- zinc-blende CdSe, Cd_i: HSE06 (remark: further charges may be stable) transition level above valence band (+2/+1) 1.46 eV, transition level below conduction band (+2/+1) 0.06 eV, transition level above valence band (+1/0) 1.51 eV, transition level below conduction band (+1/0) 0.01 eV
- Rb2TbYO4 (P-3m1, trigonal), v_O, site 2d at 1/3 2/3 0.59: DD-RSH-CAM (remark: further charges may be stable; 4f levels left out) transition level above valence band (+2/+1) 3.59 eV, transition level below conduction band (+2/+1) 3.33 eV, transition level above valence band (+1/0) 5.18 eV, transition level below conduction band (+1/0) 1.74 eV
- Sr2GeSe4 (Ama2), Se vacancy, site 8c at 0.06 0.28 0.14: r²SCAN+rVV10 with HSE06 band edges (remark: further charges may be stable) transition level above valence band (+2/+1) 0.70 eV, transition level below conduction band (+2/+1) 2.00 eV, transition level above valence band (+1/0) 0.88 eV, transition level below conduction band (+1/0) 1.83 eV
- BaNdGaO4 (P2_12_12_1, orthorhombic), v_O, site 4a at 0.24 0.45 0.3: r²SCAN with HSE06 band edges (remark: further charges may be stable; 4f levels left out) transition level above valence band (+2/0) 3.19 eV, transition level below conduction band (+2/0) 2.28 eV
- ZrS3 (P2_1/m, monoclinic), F_S, site 2e at 0.74 0.25 0.45: HSE06 transition level above valence band (+1/0) 1.86 eV, transition level below conduction band (+1/0) 0.12 eV
- SnTe (Pnma, orthorhombic), Te_Sn: HSE06 transition level above valence band (0/-2) 0.44 eV, transition level below conduction band (0/-2) 0.03 eV
- Si2N2O (Cmc2_1, orthorhombic), H_i-O_N pair: HSE06 (remark: the host may rearrange around O_N–H_i(-2)) transition level above valence band (0/-2) 5.76 eV, transition level below conduction band (0/-2) 0.85 eV
- BaZn3V2O8(OH)2 (R-3m), Si on V's site: HSE06 (remark: further charges may be stable; By its imaginary polar vibration the perfect crystal would distort at 0 K, and these numbers are for the undistorted form) transition level above valence band (+1/0) 0.65 eV, transition level below conduction band (+1/0) 4.01 eV, transition level above valence band (0/-1) 0.81 eV, transition level below conduction band (0/-1) 3.85 eV
- PdGeSeS2 (C2/m, monoclinic), Ge_Pd: HSE06 (remark: further charges may be stable) transition level above valence band (+1/0) 0.62 eV, transition level below conduction band (+1/0) 1.42 eV
- monoclinic HfO2 (P21/c), Sc on Hf's site: HSE06 (remark: further charges may be stable) transition level above valence band (+2/+1) 0.30 eV, transition level below conduction band (+2/+1) 5.42 eV, transition level above valence band (+1/-1) 0.85 eV, transition level below conduction band (+1/-1) 4.86 eV
- Ti2SnO6 (P-31m, trigonal), Nb_Ti: HSE06 transition level above valence band (+1/0) 3.47 eV, transition level below conduction band (+1/0) 0.00 eV
- ordered ZnSn0.5Si0.5As2 (I-4, tetragonal), Al_Sn: HSE06 transition level above valence band (0/-1) 0.02 eV, transition level below conduction band (0/-1) 1.34 eV